With DFT-r2SCAN, we obtain for AlZn<sub>2</sub>Sr<sub>5</sub> [I4/mcm, no. 140] a DOS at E<sub>F</sub> of 0.59 per eV per atom.
Calculations on InMg<sub>4</sub> [I4/m, no. 87] with DFT-r2SCAN yield a DOS at E<sub>F</sub> of 0.38 per eV per atom.
Calculations on CaCu2Si [Cmcm] with DFT-r2SCAN yield a DOS at E<sub>F</sub> of 0.41 per eV per atom.
With DFT-r2SCAN, we obtain for SrPd4Si12 [Im-3] a DOS at E<sub>F</sub> of 0.47 per eV per atom.
Calculations on PuCu<sub>3</sub>Rb<sub>4</sub>Cl<sub>12</sub> [Fmmm, no. 69] with r²SCAN+U+rVV10 yield a DOS at E<sub>F</sub> of 0.074 per eV per atom.
Calculations on Sr3Ag4Sn2 [C2/m] with DFT-r2SCAN yield a DOS at E<sub>F</sub> of 0.59 per eV per atom.
With DFT-r2SCAN, we obtain for Zr3RhIrAuZn3 [P-6] a DOS at E<sub>F</sub> of 0.55 per eV per atom.
Calculations on GaCuNiSc [F-43m, no. 216] with DFT-r2SCAN yield a DOS at E<sub>F</sub> of 0.53 per eV per atom.
With DFT-r2SCAN, we obtain for CuPd<sub>4</sub>Mg<sub>2</sub>Sb [R-3m, no. 166] a DOS at E<sub>F</sub> of 0.32 per eV per atom.
With r²SCAN+rVV10, we obtain for AgPu2S4 [Fd-3m] a DOS at E<sub>F</sub> of 1.29 per eV per atom.
Calculations on FeWTi<sub>2</sub> [P4/mmm, no. 123] with DFT-r2SCAN yield a DOS at E<sub>F</sub> of 1.05 per eV per atom.
With DFT-r2SCAN, we obtain for AlAg<sub>2</sub>MgSr [I-4m2, no. 119] a DOS at E<sub>F</sub> of 0.55 per eV per atom.
Calculations on Y2Mg2Co [C2/c] with DFT-r2SCAN yield a DOS at E<sub>F</sub> of 0.65 per eV per atom.
With DFT-r2SCAN, we obtain for Ni3Ga2Te2 [R-3m] a DOS at E<sub>F</sub> of 0.47 per eV per atom.
Calculations on Ag<sub>3</sub>AsSe<sub>4</sub> [I-42m, no. 121] with r²SCAN+rVV10 yield a DOS at E<sub>F</sub> of 0.003 per eV per atom.
Calculations on Y<sub>2</sub>GeTe [R-3m, no. 166] with r²SCAN+rVV10 yield a DOS at E<sub>F</sub> of 0.11 per eV per atom.